Computed values

formula  space group  case  functional  remark  formation energy [eV]
MgZr2Ti  P4/mmm, No. 123  neutral Zr antisite on the Ti site (Zr_Ti), 36-atom supercell, referenced to the pure elements  SOGGA  doubtful: it includes the strain energy of another functional's geometry  0.1
Nb6PtGe  Pm-3  neutral Pt vacancy, 32-atom cell, from the pure elements  HSE  doubtful: it includes the strain energy of another functional's geometry  4.9
BaCuO2  P3121, No. 152  neutral vacancy on the O sublattice (V_O), 36-atom supercell, referenced to the pure elements  SevenNet-0 (machine-learned potential)  -  1.8
In4Ga4SSe7  P1  neutral Ga vacancy (site 1 of 4), 32-atom cell, from the pure elements  r2SCAN+rVV10  -  2.5
Ca2Al2Se5  P-3m1  neutral Ca vacancy, 36-atom cell, from the pure elements  DFT-LDA  doubtful: it includes the strain energy of another functional's geometry  6.2
MgBi4O8  P-1  neutral Bi vacancy (site 1 of 3), 26-atom cell, from the pure elements  HSE  doubtful: it includes the strain energy of another functional's geometry  6.6
Zr2Ti3Al  P-62c  neutral Ti interstitial, 36-atom cell, from the pure elements  r²SCAN  -  2.2
HfIrCu4  F-43m  neutral Cu-on-Ir antisite, 24-atom cell, from the pure elements  r²SCAN  -  0.7
GaAl3N2As2  Pm, No. 6  neutral vacancy on the N sublattice (V_N) (next to 4 Al), 32-atom supercell, referenced to the pure elements  GGA-PBEsol  -  3.5
TaV3Te8  P-6m2, No. 187  neutral native vanadium interstitial, 36-atom supercell, referenced to the pure elements  MACE-MPA-0 (machine-learned potential)  doubtful: it includes the strain energy of another functional's geometry  0.5
InSb4Te7  P-3m1, No. 164  neutral B interstitial (B_i), 36-atom supercell, referenced to the pure elements  MS0  doubtful: it includes the strain energy of another functional's geometry  1.8
ordered Sn0.5Ge0.125Si0.375  R3m, No. 160  neutral vacancy on the Si sublattice (V_Si) (next to 3 Si and 1 Sn), 32-atom supercell, referenced to the pure elements  MS1  doubtful: it includes the strain energy of another functional's geometry  -1.0
La3Pt2Si4  C2/m, No. 12  neutral native Si interstitial (Si_i), 27-atom supercell, referenced to the pure elements  r²SCAN  -  1.7
ordered Ta0.5Nb0.5As  Imm2, No. 44  neutral Ta antisite on the Nb site (Ta_Nb), -2.4% biaxial strain in the (001) plane ({001} in the parent tetragonal cell), 36-atom supercell, referenced to the pure elements  revTPSS  doubtful: it includes the strain energy of another functional's geometry  0.3
PdSn2  Fm-3m, No. 225  neutral vacancy on the Pd sublattice (V_Pd), 24-atom host supercell, Sn-rich regime  r2SCAN+D3(BJ)  -  0.6
YSc3Al2N6  C2/m, No. 12  neutral vacancy on the N sublattice (V_N) (next to 1 Al, 3 Sc and 2 Y), 36-atom supercell, referenced to the pure elements  r2SCAN+SOC  doubtful: it includes the strain energy of another functional's geometry  3.9
Nb4AlB  P4/mcc, No. 124  neutral N interstitial (N_i), 24-atom supercell, referenced to the pure elements  SevenNet-0 (machine-learned potential)  -  -0.9
W4MoS7Se3  Cm, No. 8  neutral vacancy on the W sublattice (V_W) (site 2 of 4), 30-atom supercell, referenced to the pure elements  rVV10  -  4.8
La2Sn5  P2/m  neutral Sn vacancy (site 2 of 6), 28-atom cell, La-rich  MACE-MPA-0 (machine-learned potential)  -  0.0
Mo4Cr5  I4/mmm  neutral Cr vacancy (14-fold site), 27-atom cell, Mo-rich  PET-MAD-S 1.6 (machine-learned potential)  -  2.6
InSb2Se3  P-3m1  neutral Sb interstitial, 48-atom cell, from the pure elements  rVV10  doubtful  2.1
FeCo4Al3  P4/mmm, No. 123  neutral vacancy on the Fe sublattice (V_Fe), 32-atom supercell, referenced to the pure elements  MACE-MPA-0 (machine-learned potential)  -  2.0
RbLiZnSe2  I-4m2, No. 119  neutral vacancy on the Zn sublattice (V_Zn), 25-atom supercell, referenced to the pure elements  r²SCAN  -  3.6
PbCdOCl2  P21/c, No. 14  neutral vacancy on the Cl sublattice (V_Cl) (2-fold site), 40-atom supercell, referenced to the pure elements  r²SCAN  -  3.6
Mg3Rh3In  R-3m, No. 166  neutral native In interstitial (In_i), 28-atom supercell, referenced to the pure elements  BLYP  doubtful: it includes the strain energy of another functional's geometry  0.8
Sc4O5  I4/m, No. 87  neutral H interstitial (H_i), 36-atom host supercell, Sc-rich regime  GGA-PBEsol  -  1.0
LaAg4Sn  F-43m  neutral La vacancy, 24-atom cell, from the pure elements  r²SCAN  -  1.6
ordered InSe0.5S0.5  P63mc, No. 186  neutral vacancy on the In sublattice (V_In) (site 2 of 4), 48-atom supercell, referenced to the pure elements  r²SCAN  doubtful: it includes the strain energy of another functional's geometry  3.2
Y2PdAuAl4  Amm2, No. 38  neutral vacancy on the Y sublattice (V_Y) (next to 10 Al, 2 Au, 3 Pd and 2 Y), 32-atom supercell, referenced to the pure elements  r²SCAN  -  3.2
RuRh2  P-3m1  neutral H interstitial, 27-atom cell, Ru-rich  MS2  doubtful: it includes the strain energy of another functional's geometry  0.2
W2Mo2P5As3  Cm, No. 8  neutral vacancy on the As sublattice (V_As) (next to 2 Mo, 1 P and 1 W), 36-atom supercell, referenced to the pure elements  r²SCAN  -  3.0
Sc6ZnAl5  Cmmm, No. 65  neutral N interstitial (N_i), 36-atom supercell, referenced to the pure elements  r²SCAN  -  -3.0